Crystal  Space group  Method  Remark  net spin moment [μB per atom]
Sc$_2$SbTe  P6$_3$/mmc  r²SCAN+rVV10  -  0.00
RbPr$_2$LuRe$_2$O$_{12}$  C2/c  r²SCAN  4f moments left out  0.00
platinum digermanide  Fm$\bar{3}$m  r²SCAN  -  0.00
SrCrF$_5$  C2/c  r²SCAN+U  -  0.00
Sc$_3$GeTe$_2$  Immm  r²SCAN+rVV10  -  0.00
Rb$_2$HfO$_3$  P2$_1$  r²SCAN0  -  0.00
Ba$_4$SrO$_5$  I4/m  r²SCAN  -  0.00
MgO  Fm-3m  r²SCAN  -  0.00
Hf$_3$ZrTa$_4$Nb$_8$  Pm$\bar{3}$m  GGA-PBEsol  -  0.00
Er$_2$GaSi  Pmc2$_1$  r²SCAN+rVV10  4f moments left out  0.04
LiPt$_2$Sn$_3$  P6$_3$/mmc  r²SCAN  -  0.00
Tl$_2$La$_4$Ag$_4$Te$_9$  C2/m  r²SCAN  -  0.00
MnGe(BO$_3$)$_2$  P312  r²SCAN+U  -  0.00
MgHg$_3$S$_4$  I$\bar{4}$2m  r²SCAN+rVV10  -  0.00
NaBC  P6$_3$/mmc  r²SCAN  -  0.00
YZnAsO  R$\bar{3}$m  r²SCAN+rVV10  -  0.00
CdGeAsP  I2$_1$2$_1$2$_1$  HSE  -  0.00
Cs$_2$Pt$_3$SnTe$_6$  R$\bar{3}$m  r²SCAN+rVV10  -  0.00
Y$_2$V$_2$O$_7$  Fd$\bar{3}$m  r²SCAN  -  0.18
TbCu4Au  F-43m, No. 216  r²SCAN  4f moments left out  0.00
Ti6PtPb  Pm-3  GGA-PBEsol  -  0.00
tsumoite (bismuth monotelluride)  -  r²SCAN+D4  -  0.00
CuAlOSe  P4/nmm  r²SCAN  -  0.00
LiCa2C12As  P-3m1  r²SCAN  -  0.00
AgGaTe2  I-42d  r²SCAN  -  0.00
lutetium oxysulfide  P$\bar{3}$m1  r²SCAN+rVV10  -  0.00
barium tetratitanate  Pmmn  r²SCAN  -  0.00
manganese(II) fluoride  Pbcn  HSE  -  0.00
Zn$_4$Sn$_3$TaN$_8$  Cm  r²SCAN  -  0.00
Sr$_4$SbNSe  I4mm  HSE  -  0.00
BaGaSi$_5$  Pnma  GGA-PBEsol  -  0.00
HfCuSi  I4/mmm  r²SCAN  -  0.00